Simulation summary

[r2SCAN+rVV10] amorphous Al2O3 with a surface OH density of 7.2 nm⁻², Si atom (in C3H9Si; bonded to 3 C, and to O of the surface) of reacted SiMe3Cl (split into C3H9Si (on O) and Cl (with no bond to the surface)), coverage 0.90 per nm² (remark: one small patch, and a learned potential made the glass; the surface is metastable, as it has a lower form; other products may be lower): Si-C bond length (min) = 1.86 Å, longest Si–C bond length = 1.87 Å, r(Si_ads–O_surf) = 1.64 Å, height relative to the topmost heavy atom of the surface before adsorption = 1.2 Å